Calculated properties

## hexagonal cobalt aluminum oxide (Co₈Al₂₀O) (space group P6̄m2, hexagonal), treated as non-magnetic
r2SCAN results
E_f: -0.45 eV per atom